Simulation summary

Q: What does r2SCAN+rVV10 give for Zn_5 cluster supported on a MoS$_{2}$ monolayer (energetically best mounded or standing shape)?
A: The shortest Zn-Zn distance within the cluster is 2.56 Å, the shortest distance to a surface S atom is 2.83 Å, the net Bader charge on the cluster is 0.49 e, the net Hirshfeld spin moment on the cluster is 0.0 μB and the adhesion energy against the free cluster frozen in this shape (positive if bound) is 0.94 eV.

Task: estimate the r2SCAN+rVV10 result for Zn_6 cluster supported on a MoTe$_{2}$ monolayer (energetically best mounded or standing shape).
Answer: shortest Zn-Zn distance within the cluster 2.52 Å, shortest distance to a surface Te atom 3.01 Å, net Bader charge on the cluster 0.23 e, net Hirshfeld spin moment on the cluster 0.0 μB and adhesion energy against the free cluster frozen in this shape (positive if bound) 1.36 eV

Q: What does r2SCAN+rVV10 give for an adsorbed zinc cluster of 5 atoms on clean InP(110) (energetically best mounded or standing shape)?
A: The shortest Zn-Zn distance within the cluster is 2.41 Å, the shortest distance to a surface P atom is 2.32 Å, the net Bader charge on the cluster is 0.71 e, the net Hirshfeld spin moment on the cluster is 0.0 μB and the adhesion energy against the free cluster frozen in this shape (positive if bound) is 4.97 eV.

Q: What does r2SCAN+rVV10 give for Zn_5/graphene (lowest-energy 2D structure, lying flat)?
A: The shortest Zn-Zn distance within the cluster is 2.59 Å, the shortest distance to a surface C atom is 3.32 Å, the net Bader charge on the cluster is 0.09 e, the net Hirshfeld spin moment on the cluster is 0.0 μB and the adhesion energy against the free cluster frozen in this shape (positive if bound) is 0.81 eV.

Q: What does r2SCAN+rVV10 give for Zn_6/β-Si$_{3}$N$_{4}$(10$\bar{1}$0) with surface NH$_{2}$ and NH densities of 4.5 and 4.5 nm⁻², respectively (energetically best mounded or standing shape) (remark: a lower structure may have been missed)?
A: The shortest Zn-Zn distance within the cluster is 2.51 Å, the shortest distance to a surface N atom is 2.12 Å, the net Bader charge on the cluster is -0.02 e, the net Hirshfeld spin moment on the cluster is 0.0 μB and the adhesion energy against the free cluster frozen in this shape (positive if bound) is 2.06 eV.

Q: What does r2SCAN+rVV10 give for a 2-atom Zn cluster on bare GaN(10-10) (lowest flat-lying form)?
A: The shortest Zn-Zn distance within the cluster is 2.85 Å, the shortest distance to a surface N atom is 2.06 Å, the net Bader charge on the cluster is 0.55 e, the net Hirshfeld spin moment on the cluster is 0.0 μB and the adhesion energy against the free cluster frozen in this shape (positive if bound) is 2.28 eV.

Task: estimate the RPBE result for 5-atom Zn nucleus on a Co(0001) substrate (energetically best mounded or standing shape).
Answer: shortest Zn-Zn distance within the cluster 2.59 Å, shortest distance to a surface Co atom 2.49 Å, net Bader charge on the cluster 0.43 e, net Hirshfeld spin moment on the cluster 0.0 μB and adhesion energy against the free cluster frozen in this shape (positive if bound) 4.86 eV